DFT results

Within r2SCAN+U, trigonal CsCu3Co4Ge2O12 (P321) (spin-unpolarized) is found to have a crystallographic density Dx of 5.53 g/cm³.
monoclinic Pb15PtS32 (C2) (spin-unpolarized) was studied in DFT-HSE06, where its formation energy equals -0.31 eV/atom.
hexagonal LaV3O9 (P6_3/m) was studied in DFT-r2SCAN, where its formation energy equals -2.75 eV/atom.
monoclinic Rb2Cu3O4 (C2/m) was studied in r2SCAN+U, where its largest local moment equals 0.64 μB, its saturation magnetisation μ_0M_s equals 0.00 T and its E(lowest non-FM order) − E(FM) equals -98 meV per magnetic atom.
Within DFT-r2SCAN, the (120) surface plane of tetragonal ordered Cu3Ta0.2Nb0.8S4 (P-4) (remark: may be polar) is found to have an E_surf of 0.55 J m⁻².
Within an optimally tuned hybrid (PBE-based, with a spin-orbit correction), monoclinic Cs2Mo3O10 (C2/c) is found to have a min. direct gap minus Eg (optimally tuned hybrid DFT) of 0.07 eV.
rhombohedral CaCdIn(OH)S3 (R-3m) was studied in HSEsol, where its atomic volume equals 18.1 Å³ per atom.
Within DFT-r2SCAN, the (0001) surface plane of rhombohedral Ag3ScSb2S6 (R-3) is found to have an E_surf of 0.37 J m⁻².
Within r2SCAN+rVV10, rhombohedral ordered ReTe1.25S0.75 (R3m) is found to have a magnetic moment per atom of 0.00 μB/atom.
Within r2SCAN+U, double perovskite La2CoTiO6 is found to have a formation energy of -3.25 eV/atom.
tetragonal Li5AgAs2 (I-42d) was studied in r2SCAN+rVV10, where its calculated VBM–CBM gap equals 1.39 eV.
ZrSnO3 (P21/c) was studied in G0W0 with the Bethe-Salpeter equation (from r2SCAN), where its calculated Eg^opt (G0W0+BSE) equals 3.36 eV, its lowest zero-momentum exciton energy EX (G0W0/BSE) equals 3.38 eV and its calculated binding energy of the exciton associated with the optical gap equals 0.35 eV.
Within DFT-r2SCAN, rhombohedral ordered OsGe0.25Si0.75 (R-3m) is found to have an atomic volume of 13.0 Å³ per atom.
orthorhombic Ca3Lu2Ge5 (Cmcm) was studied in DFT-r2SCAN, where its crystallographic density Dx equals 6.03 g/cm³, its decomposition energy ΔEd (compound minus competing phases) equals 26 meV per atom, its cohesive energy (E_coh) equals 4.21 eV/atom and its electronic DOS g(EF) equals 0.35 per eV per atom.
Within DFT-r2SCAN, Os3Ga2As5 (I-43m) is found to have a crystallographic density Dx of 10.90 g/cm³, a decomposition energy ΔEd (compound minus competing phases) of 149 meV per atom and a cohesive energy (E_coh) of 4.60 eV/atom.
Within DFT-r2SCAN, tetragonal Li2BiCu4O8 (I4/mmm) is found to have an atomic volume of 12.8 Å³ per atom.
NaCaPt6Au2B2 (P6/mmm) was studied in DFT-r2SCAN, where its atomic volume equals 16.6 Å³ per atom.
A neutral O vacancy in La3ThV4O12 (Pm) (O-rich) was studied in DFT-r2SCAN, where its formation energy equals 5.93 eV.
Cs5LaBi4Te10 (C2/m) was studied in r2SCAN+rVV10, where its bulk elastic modulus equals 28 GPa.
orthorhombic Ba3Ag8 (Immm) was studied in DFT-r2SCAN, where its atomic volume equals 27.8 Å³ per atom.
Within r2SCAN+rVV10, rhombohedral Bi2ZnCl4 (R-3c) is found to have a crystallographic density Dx of 4.97 g/cm³, a decomposition energy ΔEd (compound minus competing phases) of 67 meV per atom and a cohesive energy (E_coh) of 2.73 eV/atom.
Within the study of doping limits (r2SCAN, against HSE06's band edges), orthorhombic ZnGeN2 (Pna2_1) is found to have a lowest Fermi level attainable by p-type doping, referenced to the VBM of 1.24 eV and an n-type doping limit below the CBM of -0.02 eV.
Within DFT-HSE06, monoclinic ordered K0.25Na0.25Li0.5Ge3P3 (Pm) is found to have a calculated VBM–CBM gap of 1.44 eV.
L12 PtAu3 (Pm-3m) was studied in DFT-r2SCAN, where its formation energy equals 0.03 eV/atom.
The (100) surface plane of monoclinic IrPd11Au4Sn12Sb4 (Cm) was studied in the study of adsorption in HSE06+D4 (starting from r2SCAN's structures), where its adsorption energy of hydrogen from HSE06 with the D4 dispersion correction equals -0.49 eV.
tetragonal CsZr3Te2 (P4/mmm) was studied in rev-vdW-DF2, where its formation energy equals -0.76 eV/atom.
The (100) surface plane of triclinic ordered Cd0.25Zn0.75In0.5Al0.5AsS (P1) was studied in DFT-r2SCAN, where its E_surf equals 0.35 J m⁻².
Within HSE06+D3, rhombohedral YIrW3Se12 (R3) is found to have a calculated VBM–CBM gap of 1.42 eV.
The (001) surface plane of tetragonal ordered Ge0.5Si0.5S2 (I-4) was studied in DFT-r2SCAN, where its E_surf equals 0.62 J m⁻².
Within DFT-r2SCAN, orthorhombic HfSnO4 (Cmmm) is found to have a shallow-acceptor binding energy (hydrogenic effective-mass model) of 166.4 meV, an acceptor Bohr radius of 2.9 Å, a shallow-donor binding energy in the hydrogenic effective-mass approximation of 23.6 meV, a donor Bohr radius of 18.5 Å and a static dielectric constant for point-charge screening of 16.4.
Within r2SCAN+rVV10, monoclinic Nb4C3 (C2/c) is found to have an atomic volume of 12.6 Å³ per atom.
Within r2SCAN+rVV10, In (Cmcm) is found to have a formation energy of -0.01 eV/atom.